{"formula": "La2Au2Bi", "sg": "P4/mbm, #127", "xc": "r2SCAN+rVV10", "imaginary part of the interband dielectric function at 3 eV": 11, "imaginary part of the interband dielectric function at 5 eV": 6.8}
{"formula": "HfRhAl", "sg": "Pnma, #62", "xc": "r2SCAN", "imaginary part of the interband dielectric function at 0.5 eV": 36, "imaginary part of the interband dielectric function at 0.75 eV": 38, "imaginary part of the interband dielectric function at 1 eV": 42, "imaginary part of the interband dielectric function at 1.25 eV": 33, "imaginary part of the interband dielectric function at 1.5 eV": 25, "imaginary part of the interband dielectric function at 2 eV": 20}
{"formula": "La2Pt9In", "sg": "Cmmm, #65", "xc": "r2SCAN", "imaginary part of the interband dielectric function at 3 eV": 13, "imaginary part of the interband dielectric function at 5 eV": 6.8}
{"formula": "ReAl6", "sg": "Cmcm, #63", "xc": "r2SCAN", "imaginary part of the interband dielectric function at 3 eV": 27, "imaginary part of the interband dielectric function at 5 eV": 10}
{"formula": "Nb3As2", "sg": "P4/m, #83", "xc": "r2SCAN", "imaginary part of the interband dielectric function at 3 eV": 14, "imaginary part of the interband dielectric function at 5 eV": 13}
{"formula": "SrRuSn4", "sg": "I4/mcm, #140", "xc": "r2SCAN", "imaginary part of the interband dielectric function at 3 eV": 18, "imaginary part of the interband dielectric function at 5 eV": 9.8}
{"formula": "Co2RuGaC", "sg": "P4/mmm, #123", "xc": "r2SCAN", "imaginary part of the interband dielectric function at 3 eV": 13, "imaginary part of the interband dielectric function at 5 eV": 13}
{"formula": "NiZn2", "sg": "Cmcm, #63", "xc": "r2SCAN", "imaginary part of the interband dielectric function at 3 eV": 14, "imaginary part of the interband dielectric function at 5 eV": 7.4}